formula, symmetry, system, theory, WF [eV]
titanium vanadium nitride (TiVN), P3m1, "(11-20)-oriented surface, 8.7 Å thick layer", GGA-PBEsol, 3.4
Fe2CoPtNi2 intermetallic, P4mm, "(110)-oriented surface, 5.5 Å thick layer", HISS, 4.4
USbS, P4/nmm, "(100) surface, 4.0 Å film", GGA-PBEsol, 4.2
TiNiAl6 intermetallic, C2/m, "(010)-oriented surface, 7.8 Å thick layer", r²SCAN, 4.3
V2Mo13 intermetallic, P-1, "(001)-oriented surface, 12.7 Å thick layer", r²SCAN, 3.7
RhPtPd4 intermetallic, C2/m, "(001)-oriented surface, 4.2 Å thick layer", r²SCAN+SOC, 5.3
gallium monoxide, -, "(110) slab, approx. thickness 9 Å, Al instead of the outermost Ga", r²SCAN, 4.8
RhCo4Al5, P4/mmm, "(110) surface, 8.1 Å film", HSE, 4.7
Nb8Pt intermetallic, I4/mmm, "(100)-oriented surface, 9.7 Å thick layer", HSE, 3.5
iron aluminum silicide (Fe4Al3Si), P4/mmm, "(110)-oriented surface, 7.9 Å thick layer", GGA-PBEsol, 4.8
IrNi3B2, -, "(100) film, about 11 Å thick ({111} on the underlying cubic axes)", r²SCAN, 5.1
LaGa2Al4 intermetallic, Cmmm, "(100)-oriented surface, 4.2 Å thick layer", LDA, 4.2